DFT results

According to transition-state theory on optB88-vdW//r2SCAN+rVV10 (no better than guessing on published processes), the initial uptake of tetrakis(dimethylamido)hafnium after the inhibitor p-toluidine (100 Pa; a full layer wherever it stays) on bare W(110) versus amorphous Si3N4 with 4.3 NH2 and 4.3 NH per nm² (precursor at 10 Pa) (remark: r2SCAN+rVV10 missed its lab check on sticking probabilities; first steps on ideal surfaces, not a film's selectivity; one patch of a glass that a learned potential made; the slab has a lower form; this approach missed its lab check on selectivity) has a lg of the substrate-to-substrate uptake rate ratio, W(110) divided by Si₃N₄, T = 150 °C of -4.6, a lg of the substrate-to-substrate uptake rate ratio, W(110) divided by Si₃N₄, T = 250 °C of -4.1 and a lg of the substrate-to-substrate uptake rate ratio, W(110) divided by Si₃N₄, T = 350 °C of -3.4.